DFT results

HSE06 ΔSCF on r2SCAN+rVV10 geometries predicts that a surface Hf atom (bonded to 6 O; 0.9 Å below the adsorbate-free surface's top heavy atom) beside reacted SiH3(NiPr2) (split into C6H16NSi (on Hf and O) and H (on Hf)) on pristine (001) facet of m-HfO$_{2}$ (adsorbed at a surface density of 0.95 × 10¹⁴ per cm²) (remark: its lab check passed, but had no case like this; the surface is metastable, as it has a lower form; other products may be lower; less sure for a transition metal in a compound) has a Hf 4f7/2 core-level shift with respect to the substrate line of -0.04 eV.